Simulation summary

With HSE06, we obtain for interstitial H next to interstitial H in monoclinic HfO2 (P21/c) (net spin 1 μB at charge +1 and 0 μB at charge 0, in a metastable form at charge 0) (remark: one charge is never the lowest (negative U); a lower electronic state was found; such energies were too low in their lab check) a vertical photoionization energy (electron release from charge 0) of 1.02 eV.